Simulation summary

Crystal, Space group, Case, lab value, Theory, Remark, Result
Sc3RuAl2, P4/mmm, -, -, DFT-LDA, -, "near-Fermi-level density of states (DOS, window half-width ≈ 0.4 eV) 0.419 states/eV per atom"
Zr₃Nb₅Pd₂, Amm2, -, -, r²SCAN, -, "near-Fermi-level density of states (DOS, window half-width ≈ 0.4 eV) 1.133 states/eV per atom; maximum zone-centre vibrational frequency of the computational cell 214.8 cm^-1"
Y₄AsSb₃, Cmmm, -, -, DFT-LDA, -, "near-Fermi-level density of states (DOS, window half-width ≈ 0.4 eV) 0.168 states/eV per atom"
MgY₂Cu, Cmmm, -, -, vdW-DF3-opt1, -, "near-Fermi-level density of states (DOS, window half-width ≈ 0.4 eV) 0.952 states/eV per atom"
Nb₂Mo₃, Fmmm, -, -, r2SCAN+SOC, -, "near-Fermi-level density of states (DOS, window half-width ≈ 0.4 eV) 0.539 states/eV per atom"
Au3In, Pm-3m, -, -, r2SCAN-L, -, "near-Fermi-level density of states (DOS, window half-width ≈ 0.4 eV) 0.335 states/eV per atom"
Ta₃Nb₃C₄, Amm2, -, -, HSE, -, "near-Fermi-level density of states (DOS, window half-width ≈ 0.4 eV) 0.333 states/eV per atom; maximum zone-centre vibrational frequency of the computational cell 575.5 cm^-1; Nb₃C₂–Ta₃C₂ mixing energy (P4/mbm endmembers as reference) -5.913 meV per atom"
TiZr3Nb2N6, P-6m2, -, -, optB88-vdW, -, "near-Fermi-level density of states (DOS, window half-width ≈ 0.4 eV) 0.401 states/eV per atom"
Si5C, P-6m2, -, -, r2SCAN-L, -, "near-Fermi-level density of states (DOS, window half-width ≈ 0.4 eV) 0.108 states/eV per atom"
HfV₂In₄, I4/mmm, -, -, r2SCAN-L, -, "near-Fermi-level density of states (DOS, window half-width ≈ 0.4 eV) 0.671 states/eV per atom"
CrFe₂Ir₉, P3̄m1, -, -, r²SCAN, doubtful: two programs disagree under PBEsol, "near-Fermi-level density of states (DOS, window half-width ≈ 0.4 eV) 0.829 states/eV per atom; FeIr₃–CrIr₃ mixing energy (Pm3̄m endmembers as reference) 2.966 meV per atom"
YScW₁₀, C2/m, -, -, r²SCAN, -, "near-Fermi-level density of states (DOS, window half-width ≈ 0.4 eV) 0.633 states/eV per atom; maximum zone-centre vibrational frequency of the computational cell 297.7 cm^-1; ScW₅–YW₅ mixing energy (Cmmm endmembers as reference) 4.826 meV per atom"
Mg₂LaYNi₄Ga₄, C2/m, -, -, GGA-PBEsol, -, "near-Fermi-level density of states (DOS, window half-width ≈ 0.4 eV) 0.634 states/eV per atom; G_H 34.61 GPa; Hill-averaged Young's modulus 92.51 GPa; maximum zone-centre vibrational frequency of the computational cell 311.2 cm^-1; MgLaNi₂Ga₂–MgYNi₂Ga₂ mixing energy (P3̄m1 endmembers as reference) 6.400 meV per atom; Poisson's ratio (Hill) 0.336"
Sc₄Ag₄Al₃In, Imm2, -, -, r2SCAN+SOC, -, "near-Fermi-level density of states (DOS, window half-width ≈ 0.4 eV) 0.628 states/eV per atom; ScAgIn–ScAgAl mixing energy (P6̄m2 endmembers as reference) 3.164 meV per atom"
Ta₆VCr₂Co₃, Immm, -, -, AM05, -, "near-Fermi-level density of states (DOS, window half-width ≈ 0.4 eV) 0.888 states/eV per atom; electron spin polarization in an energy window around E_F 14.03 %; largest local spin magnetic moment μ_spin 0.822 Bohr magnetons"
Mg3Zn2, Immm, -, -, r²SCAN, -, "near-Fermi-level density of states (DOS, window half-width ≈ 0.4 eV) 0.296 states/eV per atom"
Ta3Mo2WB6, C2, -, -, r²SCAN, -, "near-Fermi-level density of states (DOS, window half-width ≈ 0.4 eV) 0.330 states/eV per atom"
In4Sn, C2/m, -, -, r2SCAN+SOC, -, "near-Fermi-level density of states (DOS, window half-width ≈ 0.4 eV) 0.446 states/eV per atom"
L10 PtMn, -, +1.6% uniaxial strain along [001], "unstrained PtMn (P4/mmm): ordered moment = 4.3 μB (for Mn, atomically ordered)", r2SCAN+rVV10, "doubtful: the run may have ended in a false, metastable or unconverged electronic or spin state", "near-Fermi-level density of states (DOS, window half-width ≈ 0.4 eV) 0.352 states/eV per atom; largest local spin magnetic moment μ_spin 4.002 Bohr magnetons"
CsRbO₂Cl, Cm, -, -, BEEF-vdW, "doubtful: the average over energy may be far from the value at the Fermi level itself, and can even change the other way", "near-Fermi-level density of states (DOS, window half-width ≈ 0.4 eV) 1.093 states/eV per atom"
ZrMo₄VN₆, R3, -, -, HISS, -, "near-Fermi-level density of states (DOS, window half-width ≈ 0.4 eV) 0.470 states/eV per atom"
LaCuAl, Imm2, -, -, LAK, -, "near-Fermi-level density of states (DOS, window half-width ≈ 0.4 eV) 0.592 states/eV per atom"
AsO, P1̄, -, -, HSE06+D3(BJ), -, "near-Fermi-level density of states (DOS, window half-width ≈ 0.4 eV) 0.037 states/eV per atom"
PtAgC₄N₄, Cmcm, on the lattice of NiAgC4N4, -, GGA-PBEsol, -, "near-Fermi-level density of states (DOS, window half-width ≈ 0.4 eV) 0.278 states/eV per atom"